DFT results

* rhombohedral NpRbS2 in R-3m: r2SCAN+rVV10 other spins edge below the valence band top 2.32 eV, other spins edge above the conduction band bottom 0.47 eV
* cubic PuNaFr2Cl6 in Fm-3m: r2SCAN+U other spins edge below the valence band top 1.84 eV, other spins edge above the conduction band bottom 1.68 eV
* monoclinic Sn2NpNaI8 in P2/m: r2SCAN+U other spins edge below the valence band top 0.20 eV, other spins edge above the conduction band bottom 0.27 eV
* C14H8CuN8 in Cc: r2SCAN+rVV10 other spins edge below the valence band top 0.24 eV, other spins edge above the conduction band bottom 0.95 eV
* orthorhombic NiC6N2H4Br2 in Pmc2_1: r2SCAN+rVV10 other spins edge below the valence band top 0.52 eV, other spins edge above the conduction band bottom 0.07 eV
* CsGdW2O8 in P-3m1: r2SCAN other spins edge below the valence band top 0.00 eV, other spins edge above the conduction band bottom 0.20 eV
* rhombohedral MoVCr2O6 in R3: r2SCAN+U other spins edge below the valence band top 1.10 eV, other spins edge above the conduction band bottom 0.42 eV
* trigonal CrZnAgF6 in P-31c: r2SCAN+U other spins edge below the valence band top 0.11 eV, other spins edge above the conduction band bottom 0.09 eV
* RbSrTiCl6 in Cc: r2SCAN+U+rVV10 other spins edge below the valence band top 1.78 eV, other spins edge above the conduction band bottom 0.63 eV
* trigonal ULi2Cl6 in P-31c: r2SCAN+rVV10 other spins edge below the valence band top 2.26 eV, other spins edge above the conduction band bottom 0.77 eV
* tetragonal WFr2F6 in I4/mmm: r2SCAN+U other spins edge below the valence band top 3.58 eV, other spins edge above the conduction band bottom 1.01 eV
* monoclinic NpTl2Cl4F2 in C2/m: r2SCAN+rVV10 other spins edge below the valence band top 0.96 eV, other spins edge above the conduction band bottom 0.38 eV